Computed values

[DFT-LDA] half-Heusler HfPtGe, (111) plane strained biaxially by +2.4%: calculated electronic band gap = 0.69 eV
[BEEF-vdW] tetragonal Hg3SeTe2 (I-4m2), -0.75% strain applied along the [100] axis: strain energy = 0.181 meV per atom, uniaxial stress (tension positive) = -0.223 GPa
[PBEsol+D3(BJ)-ATM] cubic MgHfIrAl (F-43m): total (electronic + ionic) dielectric constant = 33.4
[HSE] orthorhombic TaRu3Al2 (Cmmm): DOS within ~0.2 eV of E_F = 0.201 states/eV per atom
[GGA-PBEsol] hexagonal Ti6CoSe2 (P-62m): c33 = 240.4 GPa, c44 = 91.43 GPa, Hill-averaged Poisson ratio = 0.268, polycrystalline longitudinal elastic wave velocity v_l = 6.476 km/s, polycrystalline shear wave velocity = 3.646 km/s, Debye characteristic temperature from elastic data = 489.6 K
[GGA-PBEsol] monoclinic NaAuS3 (C2/c): min. optical phonon freq. at Γ (imag. as negative) = -27.45 cm-1, average ε_∞ = 6.640, direction-averaged n(0) = 2.577
[LAK] trigonal InGeAlTe3 (P3m1) (remark: doubtful: it relaxed to a cell whose proportions differ from the given one's by over 8%): E_f = -0.18 eV per atom
[AM05] monoclinic MnFeCo2Ni6 (Pm) (remark: doubtful: it includes the strain energy of another functional's geometry): energy of mixing ΔE_mix (reference states: FeCoNi3 and MnCoNi3, both in space group R3m) = -5.391 meV per atom